Formula  System  Method  Remark  Result
β-Si3N4(0001) with 6.0 NH2 and 6.0 NH per nm²  band of the rock of NH2 bonded to Si (one mode per cell) at the reacting site after the step N-H* + SiMe3Cl → N-SiMe2Cl* + CH4, 1.5 nm² cell  r2SCAN+rVV10  such values missed their lab check in r2SCAN+rVV10; the product may have lower forms; less sure, as it couples to atoms that were held  wave number (harmonic) 884 cm-1; harmonic frequency with H replaced by D 664 cm-1
HCN adsorbed on Al-terminated Al3Ta(110)  -  rev-vdW-DF2  this method missed its lab check on binding energies  harmonic-oscillator adsorption free energy at 10 Pa, 200 °C -0.09 eV; harmonic-oscillator adsorption free energy at 10 Pa, 300 °C 0.18 eV; harmonic-oscillator adsorption free energy at 10 Pa, 400 °C 0.44 eV